1. Ti5Si3 in P63/mcm, No. 193, Mn5Si3-type structure, in tension along [2-1-10], other stresses relaxed: r²SCAN (remark: run without spin, though a magnetic state lies lower at the highest stress) lowest zone-centre optical phonon frequency at 17.5% tensile strain, negative if imaginary 2.90 THz